Calculated properties

* tetragonal Ag5Li3 (P4/mmm), biaxially strained by -1% in the (110) plane: GGA-PBEsol density of states within about 0.2 eV of the Fermi level 0.337 states/eV per atom, energy relative to the unstrained cell 0.811 meV/atom, mean in-plane stress, positive in tension -0.618 GPa
* cubic AsCu3 (Pm-3m): RPA@r2SCAN (remark: doubtful: it includes the strain energy of another functional's geometry) energy of formation -0.02 eV/atom; vs measured: AsCu3 (phase not stated): formation enthalpy = -11.7 kJ/mol (298 K)
* YScC3N6 (Cm): r²SCAN volume 11.9 Å³/atom
* cubic Sc3GeN (Pm-3m): N12 (remark: without LO-TO splitting) top optical phonon 550 cm-1
* rhombohedral Ti4MnSe8 (R-3m): GGA-PBEsol net moment 0.36 μB/atom
* trigonal LaHfSbO6 (P312): LDA volume 14.0 Å³/atom
* tetragonal Cr2FePt9 (P4/mmm): GGA-PBEsol volume 14.4 Å³/atom
* orthorhombic GeSi5 (C222), biaxially strained by -1.5% in the (001) plane: r²SCAN mean electron mass 0.34 m_e